Relaxed structures from a DFT study of these cases:
- an O vacancy with added H near the interface of HfO2/SiO2 on Si(001) (model 2)
- an O vacancy near the interface of HfO2/SiO2 on Si(001) (model 2)

They can include metastable forms and reference structures, such as a clean host or a free molecule. Learned potentials proposed many of the starting structures, and made any amorphous part.

A periodic cell (H5Hf33O129Si122, charge -1), relaxed in r2SCAN:
289
Lattice="10.8885 0 0 0 10.8885 0 -0.2638 -0.329 39.0348" pbc="T T T"
O 7.966 7.996 0.186
O 2.681 2.583 0.348
O 2.761 8.075 0.25
Si 9.039 9.186 0.549
Si 7.372 1.64 0.63
Si 1.67 6.901 0.591
Si 1.588 1.432 0.733
Si 8.991 3.449 0.709
Si 6.85 6.891 0.66
Si 3.862 9.199 0.729
Si 3.754 3.725 0.799
Si 10.795 8.035 1.725
Si 5.481 2.538 1.843
Si 8.044 5.25 1.892
Si 10.787 2.545 1.952
Si 2.691 10.738 2.031
Si 8.112 10.771 2.034
Si 2.633 5.325 2.072
Si 5.387 8.044 2.07
Si 9.479 6.65 3.186
Si 4.112 1.219 3.302
Si 6.713 3.932 3.311
Si 1.221 3.954 3.34
Si 1.238 9.35 3.254
Si 9.536 1.161 3.383
Si 4.043 6.644 3.397
Si 6.718 9.446 3.391
Si 2.684 2.59 4.626
Si 8.136 8.016 4.618
Si 8.116 2.571 4.652
Si 5.388 5.267 4.721
Si 10.778 5.331 4.671
Si 2.625 8.025 4.655
Si -0.024 10.691 4.72
Si 5.369 10.771 4.754
Si 1.35 1.208 6.013
Si 9.448 3.944 6.031
Si 1.286 6.665 6.026
Si 6.773 6.659 6.012
Si 3.983 9.38 6.045
Si 9.47 9.351 6.05
Si 6.763 1.242 6.057
Si 4.01 3.927 6.06
Si -0.037 2.574 7.351
Si 5.401 2.59 7.419
Si 2.649 5.312 7.391
Si 8.104 5.303 7.4
Si -0.051 8.007 7.413
Si 5.383 8.011 7.364
Si 2.662 10.749 7.419
Si 8.109 10.742 7.391
Si 9.487 1.223 8.729
Si 1.298 3.937 8.739
Si 6.742 9.368 8.735
Si 4.043 1.213 8.757
Si 6.759 3.96 8.787
Si 9.471 6.649 8.761
Si 4.022 6.67 8.753
Si 1.297 9.383 8.776
Si 2.682 2.592 10.084
Si 8.164 2.596 10.118
Si 5.384 5.325 10.126
Si 10.816 5.277 10.11
Si 2.681 8.042 10.139
Si 8.115 8.024 10.103
Si 5.393 10.725 10.1
Si 10.791 10.727 10.111
Si 1.294 1.217 11.388
Si 6.8 1.184 11.408
Si 1.273 6.658 11.44
Si 4.045 3.935 11.468
Si 9.502 3.948 11.549
Si 6.76 6.692 11.477
Si 4.053 9.406 11.52
Si 9.433 9.377 11.514
Si 5.466 2.53 12.747
Si 2.626 -0.08 12.786
Si 0.034 2.534 12.841
Si 2.65 5.32 12.776
Si 10.8 7.989 12.839
Si 8.08 5.33 12.867
Si 5.478 8.086 12.884
Si 8.059 10.746 12.882
Si 4.022 1.285 14.11
Si 4.058 6.674 14.085
Si 1.296 9.399 14.123
Si 9.505 1.187 14.171
Si 1.417 3.901 14.208
Si 6.748 3.879 14.186
Si 9.384 6.718 14.273
Si 6.72 9.479 14.406
Si 4.986 4.927 15.313
Si 10.586 5.004 15.32
Si 3.392 3.157 15.418
Si 2.888 8.228 15.372
Si 8.379 2.75 15.5
Si 10.64 10.509 15.494
Si 4.949 10.612 15.607
Si 8.322 8.335 15.74
O 9.477 3.916 15.802
O 3.917 9.373 15.947
O 9.551 9.394 16.006
O 2.215 7.429 16.61
H 0.389 0.24 16.686
H 5.308 5.265 16.729
O 0.408 5.444 16.693
O 5.107 0.549 17.014
O 7.965 2.159 16.961
O 3.663 2.759 17.006
O 7.721 7.902 17.189
Si 1.205 6.554 17.495
Si 4.624 1.815 17.92
O 0.097 7.571 18.08
Si 7.573 2.77 18.434
H 7.71 4.231 18.411
Si 7.508 9.038 18.511
O 5.966 2.452 18.58
O 2.041 5.667 18.567
O 3.766 7.478 19.121
O 3.608 1.481 19.16
Si 10.377 7.881 19.536
O 8.789 8.314 19.542
O 4.296 9.963 19.462
O 8.569 2.193 19.592
O 6.318 8.24 19.561
Si 3.005 6.189 19.742
Si 4.77 8.484 19.91
O 4.123 5.151 20.234
Si 3.671 0.318 20.25
O 0.541 8.781 20.319
O 10.108 6.488 20.356
O 10.537 3.712 20.697
O 6.732 5.701 20.701
Si 9.65 2.35 20.822
O 2.234 -0.13 20.932
O 10.677 1.042 20.873
O 2.003 6.567 20.977
Si 5.374 5.065 21.261
Hf 8.193 6.895 21.258
O 4.547 0.721 21.533
O 4.221 8.346 21.463
O 5.512 3.516 21.679
Hf 1.957 8.506 21.725
Hf 0.122 5.302 21.835
O 6.964 10.515 21.843
Si 0.968 0.523 21.85
O 8.839 2.294 22.239
O 9.082 8.747 22.285
O 9.102 5.72 22.495
O 6.777 7.938 22.54
Si 5.63 0.23 22.584
Si 7.631 9.328 22.736
O 0.689 10.027 22.704
O 1.493 1.681 22.814
O 5.037 5.713 22.78
O 0.562 7.353 22.991
O 1.999 4.988 23.154
O 10.69 3.959 23.308
O 2.895 8.168 23.549
O 5.991 1.489 23.56
Hf 5.337 3.571 23.619
Hf 4.901 7.707 23.586
O 5.274 9.963 23.699
Hf 9.026 3.161 23.987
Hf 10.365 8.799 23.99
Hf 1.512 3.198 24.119
O 7.905 9.878 24.246
O 3.619 2.816 24.316
O 7.163 3.923 24.296
Hf 1.957 6.524 24.477
O 8.975 7.64 24.963
O 10.675 2.309 25.202
O 3.808 6.506 25.181
O 6.128 7.482 25.246
Hf 6.572 0.341 25.307
O 8.184 1.774 25.356
O -0.014 10.182 25.429
O 0.712 5.191 25.469
O 0.657 7.782 25.639
O 5.183 4.342 25.864
O 9.074 4.421 25.938
O 1.953 3.179 26.147
Hf 9.975 6.275 26.13
Hf 9.754 0.75 26.333
O 5.768 1.913 26.27
Hf 7.548 8.508 26.348
Hf 3.866 2.718 26.41
Hf 7.12 3.555 26.425
O 5.602 9.993 26.482
O 8.144 10.439 26.643
Hf 5.159 6.284 26.747
Hf 0.175 3.647 27.048
Hf 1.154 9.342 27.127
O 3.057 8.765 27.245
O 3.298 0.951 27.302
O 6.806 5.193 27.549
O 8.983 7.521 27.461
O 9.711 2.252 27.714
O 6.321 7.739 27.799
O 0.059 -0.01 27.905
O 10.654 5.481 27.907
Hf 4.436 10.118 28.172
O 7.249 2.775 28.339
O 3.824 3.5 28.314
O 3.826 6.195 28.258
O 0.736 7.957 28.493
O 1.073 2.711 28.581
O 6.433 10.113 29.093
Hf 2.876 1.887 29.188
Hf 9.916 7.071 29.291
Hf 2.705 7.705 29.29
O 2.333 9.99 29.259
O 4.578 0.833 29.481
Hf 10.508 1.327 29.466
Hf 7.144 4.471 29.535
Hf 6.583 1.247 29.588
O 4.465 8.571 29.642
O 8.601 0.736 29.683
O 8.838 5.422 29.788
Hf 6.422 8.114 29.814
Hf 4.118 4.78 29.997
O 5.916 6.025 30.001
O 8.557 8.411 30.056
O 5.617 3.19 30.265
O 1.504 1.218 30.512
O 2.704 6.021 30.545
O 2.88 3.274 30.825
O 10.499 10.438 30.825
O -0.169 6.382 31.006
O 10.477 2.802 31.064
O 1.795 8.189 31.123
Hf 1.636 10.157 31.212
Hf 8.518 10.265 31.244
O 7.825 3.762 31.386
O 6.955 1.079 31.529
Hf 9.679 4.669 31.584
O 6.782 9.115 31.67
Hf 1.377 2.698 32.034
O 3.382 10.33 32.1
O 4.94 4.748 32.152
Hf 6.104 2.86 32.315
Hf 1.529 6.488 32.27
O 0.776 4.545 32.519
O 5.29 7.444 32.688
O 1.138 0.72 32.934
O 4.612 1.636 32.871
Si 6.17 8.73 33.132
Si 4.711 5.995 33.195
O 8.848 10.32 33.224
Si 4.192 0.141 33.291
O 8.997 5.348 33.298
O 3.138 6.179 33.413
O 0.543 7.571 33.602
O 5.363 9.994 33.746
O 6.546 3.292 34.188
O 7.387 8.411 34.173
Si 1.686 0.908 34.445
O 1.606 2.605 34.406
O 5.603 5.74 34.513
O 3.17 0.328 34.587
Si 8.535 9.517 34.593
Si 9.239 5.121 34.865
O 10.196 3.796 35.028
Si 0.014 7.626 35.106
Si 6.393 4.514 35.208
O 9.894 8.891 35.242
Si 0.813 3.557 35.538
O 10.02 6.344 35.55
O 0.765 0.387 35.656
O 7.873 4.941 35.701
O 1.637 4.899 35.768
O 7.897 10.395 35.821
O 1.319 7.542 36.111
O 5.49 4.235 36.523
Si 1.939 6.172 36.739
O 0.752 2.66 36.884
O 3.559 6.194 36.916
Si 0.241 1.124 37.009
O 9.528 1.087 37.099
Si 8.354 -0.019 37.288
Si 4.691 5.197 37.539
O 7.128 0.68 38.115
O 1.172 5.882 38.158
O 9.002 9.652 38.17
O 0.86 0.449 38.336
H 9.106 3.505 38.358
O 5.769 6.077 38.371
O 3.925 4.152 38.482
H 4.226 9.463 38.555

A periodic cell (H5Hf33O129Si122, net moment 1 μB), relaxed in r2SCAN:
289
Lattice="10.8885 0 0 0 10.8885 0 -0.2638 -0.329 39.0348" pbc="T T T"
O 7.95 7.988 0.181
O 2.744 8.068 0.237
O 2.662 2.577 0.338
Si 9.022 9.178 0.542
Si 7.352 1.629 0.622
Si 1.653 6.893 0.575
Si 1.571 1.425 0.724
Si 8.971 3.439 0.704
Si 6.837 6.882 0.662
Si 3.845 9.191 0.721
Si 3.743 3.714 0.78
Si 10.778 8.024 1.715
Si 5.462 2.526 1.837
Si 10.768 2.534 1.945
Si 8.026 5.239 1.891
Si 2.671 10.728 2.022
Si 8.092 10.761 2.026
Si 2.619 5.315 2.052
Si 5.367 8.035 2.066
Si 9.462 6.64 3.181
Si 1.217 9.339 3.246
Si 4.091 1.207 3.295
Si 1.206 3.945 3.327
Si 6.692 3.92 3.307
Si 9.515 1.15 3.377
Si 4.021 6.632 3.389
Si 6.698 9.436 3.384
Si 2.662 2.577 4.618
Si 8.093 2.557 4.648
Si 2.602 8.012 4.65
Si 8.114 8.004 4.611
Si 5.364 5.254 4.715
Si 10.761 5.317 4.663
Si 10.841 10.678 4.714
Si 5.347 10.758 4.748
Si 1.327 1.195 6.005
Si 9.427 3.932 6.024
Si 6.75 6.646 6.005
Si 1.262 6.65 6.022
Si 9.445 9.337 6.045
Si 3.961 9.367 6.039
Si 6.739 1.228 6.053
Si 3.986 3.913 6.055
Si 10.828 2.56 7.346
Si 5.374 2.574 7.415
Si 2.624 5.297 7.388
Si 8.08 5.289 7.393
Si 5.359 7.996 7.359
Si 10.808 7.989 7.408
Si 2.636 10.735 7.413
Si 8.083 10.726 7.388
Si 9.463 1.207 8.722
Si 1.273 3.922 8.736
Si 3.999 6.653 8.75
Si 6.712 9.354 8.734
Si 4.015 1.199 8.755
Si 6.734 3.945 8.779
Si 9.439 6.634 8.762
Si 1.27 9.363 8.765
Si 2.656 2.578 10.086
Si 8.137 2.58 10.109
Si 5.359 5.306 10.124
Si 10.787 5.26 10.108
Si 2.653 8.024 10.131
Si 8.078 8.008 10.107
Si 5.36 10.707 10.101
Si 10.765 10.706 10.1
Si 1.267 1.192 11.377
Si 6.768 1.173 11.399
Si 1.25 6.638 11.435
Si 4.021 3.921 11.474
Si 9.473 3.929 11.544
Si 6.721 6.674 11.488
Si 4.014 9.387 11.521
Si 9.404 9.363 11.508
Si 2.591 -0.098 12.79
Si 0 2.5 12.825
Si 5.444 2.513 12.752
Si 2.62 5.303 12.783
Si 10.782 7.979 12.828
Si 8.052 5.31 12.868
Si 5.412 8.053 12.895
Si 8.028 10.737 12.871
Si 3.996 1.262 14.111
Si 3.991 6.66 14.136
Si 1.254 9.389 14.135
Si 9.467 1.174 14.174
Si 1.39 3.852 14.183
Si 6.72 3.867 14.195
Si 9.389 6.687 14.259
Si 6.668 9.469 14.375
Si 4.951 4.905 15.324
Si 10.589 4.965 15.309
Si 3.366 3.129 15.416
Si 2.817 8.228 15.427
Si 8.36 2.748 15.505
Si 10.588 10.493 15.504
Si 8.296 8.323 15.648
Si 4.909 10.595 15.62
O 9.454 3.917 15.826
O 3.877 9.36 15.985
O 9.48 9.389 16.056
O 0.496 5.369 16.65
H 0.334 0.215 16.703
H 5.271 5.221 16.747
O 2.076 7.527 16.698
O 5.118 0.514 17.041
O 7.959 2.15 16.974
O 3.664 2.724 17.004
O 7.631 7.858 17.101
Si 1.185 6.484 17.532
Si 4.626 1.8 17.928
O -0.023 7.29 18.236
Si 7.573 2.778 18.439
H 7.684 4.242 18.418
Si 7.468 8.687 18.511
O 5.973 2.424 18.598
O 2.113 5.62 18.554
O 3.608 1.506 19.184
O 3.578 7.627 19.162
O 6.198 8.154 19.426
O 8.773 8.388 19.458
O 4.386 10.037 19.504
O 8.594 2.209 19.584
Si 10.297 7.813 19.64
Si 2.994 6.229 19.746
Si 4.699 8.52 19.922
O 4.246 5.352 20.221
Si 3.667 0.353 20.281
O 0.503 8.734 20.324
O 10.521 3.828 20.613
O 9.961 6.529 20.631
Si 9.652 2.453 20.83
O 2.218 -0.144 20.904
O 6.844 5.707 20.879
O 10.704 1.163 20.967
O 1.959 6.514 20.983
Si 5.4 5.153 21.337
O 4.251 8.356 21.487
O 4.512 0.738 21.591
O 5.427 3.587 21.698
Hf 1.913 8.507 21.747
O 6.928 10.448 21.696
Hf 8.276 6.687 21.787
Si 1.003 0.55 21.88
Hf 0.274 5.25 21.889
O 8.789 2.475 22.213
O 9.114 8.65 22.231
Si 5.682 0.233 22.54
O 6.831 7.975 22.674
Si 7.712 9.378 22.651
O 0.663 10.033 22.677
O 5.064 5.807 22.834
O 1.666 1.59 22.88
O 9.228 5.446 22.92
O 0.554 7.38 23.022
O 0.022 3.703 23.102
O 2.066 5.022 23.201
O 6.132 1.503 23.458
Hf 5.396 3.494 23.643
O 2.899 8.215 23.554
Hf 4.913 7.745 23.654
O 5.402 10.01 23.723
Hf 9.132 3.359 23.953
O 8.178 10.122 24.015
Hf 1.645 3.168 24.135
Hf 10.352 8.907 24.063
O 3.692 2.722 24.333
O 7.193 3.994 24.277
Hf 1.95 6.585 24.519
O 8.94 7.773 25.014
Hf 6.716 0.378 25.23
O -0.099 2.423 25.241
O 3.812 6.572 25.209
O 8.279 1.877 25.291
O 6.152 7.506 25.316
O 0.625 5.26 25.385
O 0.099 10.295 25.426
O 0.647 7.865 25.662
O 5.201 4.341 25.863
O 9.089 4.492 25.944
O 5.838 1.929 26.143
Hf 9.948 6.358 26.143
O 2.075 3.387 26.15
Hf 9.819 0.851 26.301
Hf 3.916 2.672 26.446
Hf 7.167 3.591 26.399
Hf 7.463 8.55 26.511
O 5.736 10.018 26.462
O 8.235 10.466 26.523
Hf 5.158 6.256 26.767
Hf 0.244 3.73 27.04
O 3.307 0.879 27.201
Hf 1.222 9.455 27.169
O 3.096 8.722 27.3
O 6.842 5.223 27.536
O 8.933 7.538 27.522
O 9.739 2.346 27.698
O 0.051 0.054 27.9
O -0.163 5.574 27.887
O 6.208 7.75 27.888
O 3.807 6.1 28.247
Hf 4.522 10.06 28.153
O 7.244 2.784 28.303
O 3.861 3.371 28.351
O 1.132 2.691 28.521
O 0.75 8.069 28.52
O 6.468 10.057 29.108
Hf 2.832 1.706 29.165
Hf 2.724 7.607 29.25
O 2.366 10.238 29.197
Hf 9.922 7.127 29.316
O 4.649 0.824 29.371
Hf 10.482 1.38 29.452
Hf 7.166 4.477 29.528
O 8.61 0.713 29.611
Hf 6.617 1.254 29.563
O 4.411 8.564 29.683
O 8.871 5.436 29.755
Hf 6.36 8.068 29.948
Hf 4.102 4.652 30.009
O 5.895 5.974 30.001
O 8.504 8.371 30.121
O 5.67 3.152 30.271
O 1.417 1.238 30.527
O 2.687 5.948 30.511
O 2.904 3.158 30.833
O 10.487 10.41 30.793
O 10.461 2.847 31.041
O -0.164 6.442 31.017
O 1.862 8.204 31.057
Hf 1.62 10.174 31.185
Hf 8.509 10.276 31.235
O 7.847 3.801 31.38
O 7.036 1.091 31.5
Hf 9.692 4.717 31.578
O 6.737 9.213 31.687
Hf 1.355 2.701 32.033
O 3.372 10.412 32.049
O 4.93 4.683 32.148
Hf 1.558 6.519 32.247
Hf 6.16 2.841 32.326
O 0.803 4.577 32.487
O 5.426 7.372 32.538
O 1.105 0.708 32.919
O 4.747 1.568 32.936
Si 4.757 5.979 33.136
Si 6.175 8.704 33.129
O 8.851 10.323 33.209
Si 4.187 0.111 33.302
O 9.004 5.394 33.286
O 3.2 6.26 33.348
O 0.591 7.612 33.582
O 5.252 9.859 33.778
O 6.607 3.333 34.177
O 7.402 8.407 34.153
Si 1.654 0.902 34.429
O 1.581 2.602 34.377
O 5.627 5.767 34.472
O 3.139 0.326 34.564
Si 8.547 9.52 34.582
Si 9.251 5.155 34.852
O 10.191 3.817 34.998
Si 0.049 7.65 35.087
Si 6.418 4.552 35.195
O 9.914 8.903 35.218
Si 0.803 3.566 35.52
O 10.058 6.365 35.523
O 0.739 0.39 35.643
O 1.642 4.901 35.743
O 7.888 5.002 35.697
O 7.895 10.388 35.807
O 1.347 7.551 36.095
O 5.498 4.257 36.49
Si 1.941 6.171 36.727
O 0.733 2.665 36.861
O 3.559 6.184 36.911
Si 0.22 1.129 37
O 9.508 1.088 37.09
Si 8.34 -0.025 37.282
Si 4.69 5.186 37.532
O 7.109 0.67 38.104
O 1.159 5.879 38.136
O 8.987 9.644 38.16
O 0.843 0.452 38.322
H 9.086 3.5 38.354
O 5.759 6.06 38.374
O 3.93 4.117 38.452
H 4.213 9.457 38.55

A periodic cell (H5Hf33O129Si122, charge +1), relaxed in r2SCAN:
289
Lattice="10.8885 0 0 0 10.8885 0 -0.2638 -0.329 39.0348" pbc="T T T"
O 7.944 8 0.176
O 2.737 8.08 0.226
O 2.653 2.588 0.333
Si 9.016 9.19 0.534
Si 7.345 1.642 0.612
Si 1.647 6.904 0.564
Si 1.563 1.437 0.722
Si 8.964 3.453 0.694
Si 6.832 6.894 0.656
Si 3.837 9.203 0.71
Si 3.737 3.724 0.773
Si 10.772 8.035 1.706
Si 5.455 2.537 1.83
Si 10.759 2.548 1.938
Si 8.02 5.251 1.885
Si 2.613 5.327 2.043
Si 2.664 10.739 2.017
Si 8.085 10.775 2.017
Si 5.359 8.048 2.056
Si 9.456 6.653 3.172
Si 1.209 9.351 3.238
Si 4.084 1.22 3.287
Si 6.685 3.933 3.299
Si 1.198 3.959 3.317
Si 9.507 1.165 3.369
Si 4.013 6.646 3.38
Si 6.69 9.451 3.373
Si 2.654 2.592 4.607
Si 8.086 2.572 4.641
Si 2.594 8.026 4.641
Si 8.106 8.019 4.599
Si 5.356 5.268 4.706
Si 10.754 5.331 4.654
Si 10.832 10.692 4.704
Si 5.34 10.771 4.739
Si 1.318 1.211 5.994
Si 6.731 1.242 6.044
Si 3.977 3.928 6.045
Si 9.42 3.948 6.015
Si 1.254 6.664 6.014
Si 6.742 6.663 5.993
Si 3.953 9.381 6.03
Si 9.435 9.353 6.034
Si 10.821 2.576 7.336
Si 5.351 8.011 7.35
Si 5.365 2.588 7.403
Si 2.617 5.311 7.38
Si 8.072 5.309 7.381
Si 10.797 8.004 7.395
Si 8.074 10.741 7.379
Si 2.627 10.751 7.402
Si 4.005 1.215 8.744
Si 9.454 1.224 8.71
Si 1.264 3.938 8.729
Si 3.991 6.669 8.742
Si 1.26 9.378 8.749
Si 6.702 9.37 8.726
Si 6.723 3.966 8.761
Si 9.429 6.653 8.754
Si 2.649 2.595 10.078
Si 8.127 2.606 10.089
Si 5.351 5.32 10.116
Si 10.781 5.281 10.098
Si 2.64 8.04 10.117
Si 8.068 8.025 10.102
Si 5.347 10.722 10.089
Si 10.756 10.718 10.084
Si 1.262 1.198 11.36
Si 6.756 1.202 11.372
Si 1.241 6.659 11.429
Si 4.011 3.941 11.469
Si 9.462 3.951 11.529
Si 6.71 6.687 11.482
Si 3.997 9.401 11.508
Si 9.398 9.38 11.498
Si 5.431 2.525 12.742
Si 2.577 -0.088 12.785
Si -0.006 2.517 12.792
Si 2.611 5.325 12.78
Si 10.773 7.997 12.826
Si 8.015 10.772 12.837
Si 8.057 5.338 12.868
Si 5.387 8.061 12.881
Si 9.471 1.189 14.146
Si 3.981 1.277 14.106
Si 1.242 9.404 14.14
Si 1.369 3.863 14.158
Si 6.696 3.9 14.178
Si 3.967 6.684 14.153
Si 9.383 6.72 14.275
Si 6.649 9.502 14.318
Si 4.929 4.919 15.329
Si 10.593 4.987 15.308
Si 8.376 2.802 15.427
Si 3.344 3.143 15.402
Si 2.788 8.248 15.456
Si 10.575 10.514 15.5
Si 8.259 8.391 15.611
Si 4.901 10.592 15.589
O 9.441 3.954 15.865
O 3.859 9.383 16.003
O 9.447 9.434 16.058
O 0.576 5.338 16.62
H 0.309 0.251 16.699
O 2.036 7.57 16.74
H 5.26 5.213 16.759
O 5.16 0.519 17.028
O 7.986 2.177 16.957
O 3.657 2.724 17.006
O 7.472 7.993 17.001
Si 1.225 6.44 17.551
Si 4.564 1.752 17.903
O -0.014 7.104 18.337
Si 7.546 2.267 18.452
O 2.226 5.585 18.518
O 5.976 2.364 18.629
H 7.574 6.106 18.598
Si 7.474 7.567 18.558
O 3.602 1.468 19.183
O 3.467 7.707 19.237
O 8.74 8.252 19.346
O 6.139 8.048 19.368
O 4.477 10.042 19.535
O 8.6 2.216 19.6
Si 10.252 7.714 19.688
Si 3.014 6.231 19.755
Si 4.705 8.502 19.941
O 4.347 5.467 20.22
Si 3.682 0.318 20.298
O 0.443 8.679 20.338
O 10.502 3.84 20.58
O 9.899 6.491 20.753
Si 9.707 2.47 20.917
O 2.222 10.7 20.881
O 10.724 1.166 20.998
O 6.918 5.713 21.032
O 1.945 6.443 20.977
Si 5.427 5.202 21.405
O 4.288 8.353 21.513
O 4.5 0.753 21.606
O 5.397 3.628 21.723
Hf 1.896 8.461 21.726
O 6.906 10.447 21.691
Si 1.034 0.516 21.894
Hf 0.298 5.217 21.941
Hf 8.313 6.66 22.035
O 8.755 2.484 22.216
O 9.108 8.649 22.215
Si 5.671 0.233 22.553
Si 7.72 9.397 22.645
O 6.835 8 22.738
O 0.67 9.998 22.664
O 1.727 1.527 22.893
O 5.055 5.845 22.882
O 0.06 3.563 23.024
O 0.55 7.349 23.013
O 9.335 5.385 23.084
O 2.059 4.993 23.216
O 6.15 1.501 23.452
O 2.876 8.198 23.539
Hf 5.411 3.467 23.673
Hf 4.9 7.771 23.687
O 5.391 10.023 23.743
Hf 9.179 3.344 23.996
O 8.21 10.156 23.988
Hf 1.668 3.129 24.14
Hf 10.363 8.908 24.083
O 3.701 2.691 24.34
O 7.22 3.98 24.27
Hf 1.946 6.578 24.535
O 8.934 7.745 24.962
Hf 6.732 0.37 25.236
O -0.084 2.409 25.245
O 3.799 6.593 25.233
O 8.291 1.866 25.303
O 6.151 7.499 25.34
O 0.605 5.233 25.355
O 0.115 10.288 25.436
O 0.64 7.848 25.654
O 5.204 4.335 25.847
O 9.093 4.463 25.958
O 5.841 1.928 26.117
O 2.087 3.391 26.149
Hf 9.941 6.341 26.125
Hf 9.826 0.836 26.319
Hf 7.17 3.584 26.405
Hf 3.917 2.652 26.461
Hf 7.44 8.538 26.547
O 5.747 10.015 26.473
O 8.247 10.443 26.514
Hf 5.153 6.242 26.784
Hf 0.255 3.724 27.052
O 3.303 0.863 27.199
Hf 1.243 9.463 27.203
O 3.107 8.701 27.31
O 6.842 5.215 27.535
O 8.939 7.528 27.501
O 9.747 2.341 27.703
O 0.053 0.052 27.912
O -0.15 5.573 27.867
O 6.191 7.74 27.913
Hf 4.53 10.035 28.172
O 7.237 2.768 28.297
O 3.804 6.074 28.255
O 3.871 3.35 28.357
O 1.141 2.685 28.526
O 0.751 8.061 28.522
O 6.468 10.037 29.12
Hf 2.832 1.685 29.176
O 2.359 10.232 29.186
Hf 9.917 7.115 29.314
Hf 2.721 7.581 29.258
O 4.649 0.806 29.371
Hf 10.479 1.377 29.467
Hf 7.17 4.46 29.534
O 8.61 0.701 29.6
Hf 6.618 1.24 29.569
O 8.882 5.414 29.739
O 4.402 8.547 29.7
Hf 4.103 4.63 30.022
O 5.897 5.951 30.003
Hf 6.346 8.043 29.992
O 8.492 8.344 30.122
O 5.676 3.132 30.276
O 1.415 1.224 30.533
O 2.686 5.929 30.516
O 2.908 3.135 30.84
O 10.483 10.402 30.789
O 10.46 2.836 31.048
O -0.159 6.436 31.007
O 1.864 8.195 31.056
Hf 1.611 10.163 31.199
Hf 8.507 10.27 31.238
O 7.852 3.796 31.38
O 7.053 1.083 31.501
Hf 9.697 4.713 31.58
O 6.735 9.224 31.694
Hf 1.355 2.689 32.043
O 3.369 10.413 32.043
O 4.928 4.666 32.147
Hf 6.167 2.827 32.336
Hf 1.56 6.514 32.254
O 0.808 4.571 32.484
O 5.461 7.354 32.496
O 1.099 0.694 32.922
O 4.77 1.542 32.944
Si 4.771 5.974 33.122
Si 6.179 8.692 33.132
O 8.854 10.317 33.206
Si 4.186 0.094 33.306
O 9.008 5.399 33.279
O 3.218 6.279 33.332
O 0.59 7.617 33.575
O 5.229 9.821 33.781
O 6.611 3.337 34.177
O 7.407 8.402 34.152
Si 1.65 0.894 34.433
O 1.58 2.596 34.37
O 5.64 5.775 34.457
O 3.136 0.318 34.562
Si 8.549 9.52 34.584
Si 9.255 5.158 34.847
O 10.195 3.819 34.984
Si 0.051 7.655 35.083
Si 6.423 4.56 35.193
O 9.916 8.907 35.217
Si 0.805 3.568 35.515
O 10.063 6.367 35.515
O 0.735 0.388 35.647
O 1.645 4.904 35.731
O 7.893 5.007 35.693
O 7.892 10.392 35.8
O 1.352 7.555 36.084
O 5.496 4.269 36.481
Si 1.942 6.174 36.72
O 0.733 2.668 36.855
O 3.559 6.19 36.903
Si 0.213 1.135 36.999
O 9.501 1.099 37.081
Si 8.333 -0.014 37.276
Si 4.688 5.193 37.527
O 7.101 0.682 38.095
O 1.157 5.885 38.127
O 8.981 9.656 38.153
O 0.831 0.46 38.323
H 9.081 3.515 38.346
O 3.927 4.122 38.443
O 5.757 6.067 38.369
H 4.204 9.473 38.541
